{"formula": "NaHfZrN₃", "sg": "C2/m", "xc": "HSE06", "remark": "doubtful: it includes the strain energy of another functional's geometry", "energy of mixing from NaHf2N3 and NaZr2N3 in the P-3m1 structure [meV/atom]": 0.455}